transition-state theory on rev-vdW-DF2//r2SCAN+rVV10 run on clean tungsten (110) surface, reaction HfCp(NMe2)3 → C11H22HfN3* + H* (by C-H scission; HfCp(NMe2)3 = (cyclopentadienyl)tris(dimethylamido)hafnium) at a full inhibitor layer of octylphosphonic acid (bound by OctPO3H2 → PC8H18O3* + ½ H2; 5.4 per nm²), 1.48 nm² cell, gas at 10 Pa (remark: not checked against measurements; a surface atom is drawn up, over an unknown barrier; from a constrained structure, not a true saddle; with estimated vibrations) finished: decadic logarithm of the rate coefficient in s⁻¹ for reaction out of the adsorbed state at 250 °C = -101.3
transition-state theory on HSE06-D3(BJ)//r2SCAN+rVV10 run on β-Si3N4(0001) with 6.0 OH and 6.0 NH per nm², carrying the product of O-H* + Ru(PhEt)(Et-chd) → O-Ru(PhEt)(Et-chd·H)*, reaction Ru(PhEt)(Et-chd·H)* + H2 → Ru(Et-chd·H)(H2)* + PhEt (with further changes of bonds), 1.50 nm² cell, gas at 10 Pa (remark: not checked against measurements; a lower path may exist; from a constrained structure, not a true saddle; the ligand could probably leave far faster unaided; the slab has a lower form; with estimated vibrations) finished: decadic logarithm of the rate coefficient in s⁻¹ for reaction out of the adsorbed state at 250 °C = 3.2